First-principles data

Crystal  Space group  Functional  Result
Al$_{2}$O$_{6}$W  No. 136  DFT-HSE06  calculated minimum direct band gap 3.05 eV; bandgap calculated with spin–orbit coupling (SOC) 3.05 eV
K$_{2}$S$_{4}$Si  No. 2  DFT-HSE06  calculated minimum direct band gap 3.92 eV
BeF$_{4}$LiNa  No. 62  DFT-HSE06  calculated minimum direct band gap 9.98 eV
LiBiGeS4  P4/nnc  DFT-HSE06  calculated minimum direct band gap 2.27 eV